Q: What does r2SCAN+rVV10 give for Al/F co-substituted rutile TiO2 (1 Ti-site Al and 1 O-site F per 8 f.u.) (coherent epitaxial (110) film on SnO2, most stable of the arrangements tested, P1 structure) (remark: not checked against measurements)?
A: The normalized projection of the VBM onto O atoms is 0.98, the Ti character of the CBM is 0.93 and the O character of the CBM is 0.07.

Task: estimate the LAK on r2SCAN geometries result for an In atom (bonded to 5 O; 3.27 Å from the defect) at interstitial H (charge -1; as H on metal; nearest metals Zn at 1.8 Å, In at 2.0 Å, In at 2.4 Å, Ga at 2.7 Å and Ga at 2.7 Å) in a-InGaZnO4 (cooling rate 3 K/ps) (remark: such values missed their lab check, which had only other elements; a learned potential made the glass; usually not the lowest form at this charge).
Answer: ¹¹⁵In quadrupolar coupling constant C_Q -210 MHz

Task: estimate the r2SCAN result for tetragonal (P42/nmc) Hf0.5Zr0.5O2 with Te on 12.5% of the cation sites (stress-free, one quasi-random Hf14Zr14Te4O64 cell) (remark: not checked against measurements; the tetragonal cell is distorted, and is tetragonal only on average; the cell is held, and may deform if free).
Answer: average high-frequency dielectric constant ε_∞ 5.01

Task: estimate the rev-vdW-DF2 result for CH3C(C)CH* dissociation to CH3C(C)C* + H* at the (111) surface of nickel (remark: this method missed its lab check).
Answer: activation energy from the adsorbed reactant 0.75 eV

Task: estimate the PBEsol (partly with r2SCAN force constants) + T-matrix and Boltzmann transport result for a substitutional sulfur impurity at the oxygen site (S_O) in bromellite (BeO) (neutral, defect concentration 1 × 10²⁰ cm⁻³) (remark: the same calculation in r2SCAN missed its lab check).
Answer: average rate of phonon scattering by defects at 3 THz 0.45 ns⁻¹, average rate of phonon scattering by defects at 4 THz 1.9 ns⁻¹, average rate of phonon scattering by defects at 6 THz 22 ns⁻¹, average rate of phonon scattering by defects at 8 THz 150 ns⁻¹, average rate of phonon scattering by defects at 12 THz 76 ns⁻¹ and average rate of phonon scattering by defects at 16 THz 70 ns⁻¹

Task: estimate the CCSD(T)//ωB97X-D3(BJ) result for the gas-phase dissociative ionization e⁻ + BMe2(OiPr) → BMe2 + OiPr⁺ (rearranged) + 2 e⁻ (remark: not checked against measurements).
Answer: thermochemical threshold at 0 K 11.64 eV

Task: estimate the transition-state theory on ωB97M-V//PBE0-D3(BJ) result for the gas-phase reaction As(NHtBu)3 → As(NH2)(NHtBu)2 + Me2C=CH2 (remark: not checked against measurements).
Answer: log10 k∞ (s⁻¹) at 200 °C -17.5, log10 k∞ (s⁻¹) at 300 °C -12.1 and log10 k∞ (s⁻¹) at 400 °C -8.2

Task: estimate the transition-state theory on optB88-vdW//r2SCAN+rVV10 result for the reaction HfCp(NMe2)3 → Hf(C5H5)(NMe2)2* + NMe2* (HfCp(NMe2)3 = (cyclopentadienyl)tris(dimethylamido)hafnium) at a full inhibitor layer of hexafluoroacetylacetone (enol) (bound by Hhfac → C5HO2F6* + ½ H2; 2.7 per nm²), less one molecule per cell, on Cu (111), bare (1.48 nm² slab cell, gas phase at 10 Pa) (remark: not checked against measurements; an unconfirmed saddle; the inhibitors move aside, over an unknown barrier; with estimated vibrations).
Answer: log10 of the first-order rate constant for reaction of the adsorbed species, in s⁻¹, at 250 °C -5.1

Task: estimate the r2SCAN result for the fcc Cu(111) / Nb-terminated A15 Nb3Al(001) junction (written bottom/top, 15:3 surface unit cells matched, mismatch strain up to 1.7%, each crystal twisted by 16° from the previous one (close-packed rows)) (remark: an idealized interface).
Answer: d_⊥ between lower Cu and upper Nb3Al 0.77 Å, shortest cross-interface Cu-Al distance, bottom Cu to top Nb3Al 2.47 Å and shortest cross-interface Cu-Nb distance, bottom Cu to top Nb3Al 2.52 Å

Task: estimate the PBEsol result for the band of the Mo-O stretch of O bonded to Mo (mixed with the twist of NH2 bonded to Al and Mo; bend of NH bonded to three Al; the lower in wavenumber of 2 such; one mode per cell) at the reacting site after the step N-H* + MoO2Cl2 → N-MoO2Cl* + HCl on AlN(10-10), with one NH2 on each top Al and one H on each top N (0.9 nm² cell) (remark: the product may have lower forms).
Answer: mean length of the bonds involved in the stretch 1.738 Å

Task: estimate the DD-PBE0 on HSE06 geometries result for the germanium-germanium pair (Ge_Si–Ge_Si) in quartz (O2Si) (space group P3_221, no. 154) (charge -1, spin 1/2, about C1 symmetry, nucleus: O with 2 Ge at 1.72 to 1.92 Å, 1.92 Å from the atom with the most spin) (remark: this charge is never the stable one).
Answer: ¹⁷O isotropic hyperfine coupling constant -141 MHz, ¹⁷O axial hyperfine parameter b with A∥ = a + 2b -43.8 MHz and local spin population from Voronoi analysis 0.253 electrons

Q: What does PBE0-D3(BJ) give for the gas-phase reaction Co(acac)(CO)2 + H2 → CoH(CO)2 + Hacac (acac: acetylacetonato) (remark: not checked against measurements; the saddle lies below the separated products; a ground state's spin is unsure; oxidative addition wasn't searched)?
A: The enthalpy of activation at 298 K (one step, relative to separated reactants) is 87.6 kJ/mol and the ΔS‡ (298 K, 1 bar), one step, relative to separated reactants is -107 J/(mol K).

Task: estimate the transition-state theory on rev-vdW-DF2//r2SCAN+rVV10 result for the reaction C4H4N* + H2 → pyrrole + H* at a full inhibitor layer of pyrrole (bound by pyrrole + OH* → C4H4N* + H2O; 2.7 per nm²) on amorphous Al2O3 surface bearing 7.2 OH groups per nm² (1.11 nm² slab cell, gas phase at 10 Pa) (remark: r2SCAN+rVV10 missed its lab check on layers' densities and losses; a higher saddle may lie on the way; one patch of a glass that a learned potential made; the slab has a lower form).
Answer: Arrhenius activation energy of the reaction from the adsorbed state at 250 °C 1.76 eV, log10 of the first-order rate constant for reaction of the adsorbed species, in s⁻¹, at 250 °C -6.0, log10 of the back-reaction rate constant in s⁻¹ at 250 °C 5.6 and log10 of the reaction probability per surface collision at 250 °C -19.6

Task: estimate the PBE0-D3(BJ)/SMD//B3LYP-D4 with 12 explicit outer waters result for the aqueous equilibrium [Ce(H2O)8]³⁺ + Br⁻ ⇌ [CeBr(H2O)8]²⁺ (remark: the same calculation in ωB97M-V/SMD missed its lab check; the method's mean absolute error on like measurements is 2.2 log units).
Answer: binding constant expressed as log10 K at 25 °C -4.7

Q: What does a collision-limit estimate on ωB97M(2)//PBE0-D3(BJ) give for the gas-phase reaction Rh(iPr-amd)3 → Rh(iPr-amd)2 + iPr-amd (iPr-amd: N,N'-diisopropylacetamidinato) (remark: not checked against measurements)?
A: The log10 of the upper limit to the high-pressure-limit rate constant (s⁻¹) at 200 °C is -8.6, the log10 of the upper limit to the high-pressure-limit rate constant (s⁻¹) at 300 °C is -3.0 and the log10 of the upper limit to the high-pressure-limit rate constant (s⁻¹) at 400 °C is 0.9.

Task: estimate the ωB97M-V/SMD//B3LYP-D4 result for aqueous-phase Si–H hydrolysis of SiH3-H by H2O (direct reaction in pure water with 3 more waters included explicitly, no intermediate adduct) (remark: this method missed its lab check).
Answer: electronic complexation energy (reactant complex minus separated reactants) -11.3 kJ/mol, electronic energy of the transition state relative to the separated reactants (Si-O forms, Si-H breaks and 4 H transfers) 94.6 kJ/mol and ΔE_elec of the product complex vs. separated reactants -51.8 kJ/mol